Simulation summary

## boron-doped Si3Ge (P-4m2) with [B_Si] = 1.5×10²¹ cm⁻³ (4.17% of that sublattice), ordered alloy, periodic array of neutral dopants, site beside 4 Si, at the undoped r2SCAN lattice, site symmetry -42m, no spin-orbit coupling
r²SCAN results
remark: not checked against measurements
calculated EC − EV of the undoped host: 0.553 eV

## nitrogen-doped Si3Ge (P-4m2) with [N_Si] = 1.5×10²¹ cm⁻³ (4.17% of that sublattice), ordered alloy, periodic array of neutral dopants, site beside 4 Si, at the undoped r2SCAN lattice, site symmetry m, no spin-orbit coupling
HSE06 on r²SCAN geometries results
remark: not checked against measurements
calculated EC − EV of the undoped host: 0.905 eV

## heavily aluminum-doped 3C-SiC (F-43m, doping concentration 3.0×10²¹ cm⁻³, 6.25% C-site substitution), periodic charge-neutral doping, pristine r2SCAN lattice constants, SOC not included
HSE06 on r²SCAN geometries results
remark: not checked against measurements
calculated EC − EV of the undoped host: 2.223 eV

## heavily Ta-doped ZnO (P6₃mc) at a doping level of 8.8×10²⁰ cm⁻³ (2.08% of Zn replaced), neutral dopants in a periodic supercell, lattice constants fixed at the undoped r2SCAN values, 3m site symmetry, without SOC
HSE06 on r²SCAN geometries results
remark: not checked against measurements
calculated EC − EV of the undoped host: 2.513 eV

## Sn-doped InAs (F-43m, 6.25% of In sites substituted, 1.1×10²¹ cm⁻³), neutral dopants in a periodic supercell, lattice constants fixed at the undoped r2SCAN+rVV10 values, without SOC
TASK on r²SCAN geometries results
remark: not checked against measurements
calculated EC − EV of the undoped host: 0.654 eV

## In2O3:Sb (Ia-3, 6.25% of In sites, [Sb] = 1.9×10²¹ cm⁻³), periodic supercell, dopant charge state q = 0, site next to 6 O, undoped r2SCAN cell parameters, SOC not included
LAK on r²SCAN geometries results
remark: not checked against measurements
calculated EC − EV of the undoped host: 1.915 eV
calculated E_LUMO − E_HOMO of the doped cell over the sampled k-points: 1.015 eV

## InAs:O (F-43m, N_O = 6.6×10²⁰ cm⁻³, 3.7% of As sites), neutral dopants in a periodic supercell, lattice constants fixed at the undoped r2SCAN+rVV10 values, without SOC
HSE06 on r²SCAN geometries results
remark: not checked against measurements
calculated EC − EV of the undoped host: 0.399 eV

## Ge (Fd-3m) with Ga on 3.12% of the Ge sites (1.4×10²¹ cm⁻³), periodic array of neutral dopants, at the undoped r2SCAN lattice, no spin-orbit coupling, conduction band edge taken at L
HSE06 on r²SCAN geometries results
remark: not checked against measurements; the band edge that is followed isn't the host's outermost in this method
calculated EC − EV of the undoped host: 0.733 eV

## SiGe:B (F-43m, N_B = 8.7×10²⁰ cm⁻³, 3.7% of Si sites), ordered-alloy model without spin-orbit coupling, periodic arrangement of neutral dopant atoms, undoped bulk r2SCAN cell dimensions
r²SCAN results
remark: not checked against measurements
calculated EC − EV of the undoped host: 0.774 eV

## 4H-SiC (space group P6₃mc) in which Ga replaces 6.25% of the C atoms (3.0×10²¹ cm⁻³), neutral dopant in a periodic supercell, hexagonal site with 4 Si neighbors, undoped r2SCAN lattice parameters, 3m site symmetry, without SOC
HSE06 on r²SCAN geometries results
remark: not checked against measurements
calculated EC − EV of the undoped host: 3.137 eV

## 4H-SiC (space group P6₃mc) in which Bi replaces 2.78% of the Si atoms (1.3×10²¹ cm⁻³), neutral impurity under periodic boundary conditions, cubic-like (k) site surrounded by 4 C, site-symmetry group 3m, cell held at the undoped r2SCAN lattice, without spin-orbit coupling
HSE06 on r²SCAN geometries results
remark: not checked against measurements
calculated EC − EV of the undoped host: 3.137 eV

## R3m-phase InGaZnO4 doped on the Zn site at Al/(Al + Zn) = 11.1 at.% (1.4×10²¹ Al atoms/cm³), Ga and Zn ordered into separate layers, periodic impurities in the neutral charge state, lattice vectors from r2SCAN before doping, SOC off
TASK on r²SCAN geometries results
remark: not checked against measurements
calculated EC − EV of the undoped host: 2.672 eV